Calculated properties

Calculations on Si diffusion along the coincident-site Cu(111)/Si₃N₄(0001) heterointerface (β-Si₃N₄) (near-coincidence 9:1 cell, rotated through 0°, Si₃N₄ layer under -0.3% and -0.3% in-plane strain) with DFT-PBEsol (remark: the same calculation in r2SCAN missed its lab check; an idealized interface) yield a diffusion barrier of the Si_CuV_Cu pair along [-101] of 1.32 eV and a diffusion barrier of the Si_CuV_Cu pair along [1-21] of 1.32 eV.